Computed values

According to r²SCAN + harmonic transition-state theory, N_i migration in Re (space group No. 194) (along the fastest direction [001], p(N2) = 1 bar, assuming a dilute solution and no compound formation) (remark: this method missed its lab check on diffusivities) has a log10 permeability in atoms/(m·s) at 100 °C of -10.5, a log10 permeability in atoms/(m·s) at 400 °C of 2.7 and a log10 permeability in atoms/(m·s) at 800 °C of 8.9.

At the r²SCAN+rVV10 + harmonic transition-state theory on rescaled r²SCAN geometries and vibrations level, P_i migration in CTa (space group No. 225) (P replacing C at rest, the C atom kicked out, gas reference PH3 and H2 at 1 bar each, dilute, no compounds formed) (remark: not checked against measurements; the small cell strains the interstitial, raising its energy; the small cell strains the saddle, raising its energy; reaching this path from the most stable site may cost more) shows a log10 permeability in atoms/(m·s) at 100 °C of -108.8, a log10 permeability in atoms/(m·s) at 400 °C of -50.1 and a log10 permeability in atoms/(m·s) at 800 °C of -22.8.